Computed values

r²SCAN predicts that neutral lithium in an interstitial position in Zn3CdBe3S7 (#160) (42-atom cell) has a largest host-atom relaxation distance of 0.276 Å.